Simulation summary

compound, symmetry, theory, cell volume per atom [Å³ per atom]
W3RuCN, C2, HSE06 hybrid DFT, 12.1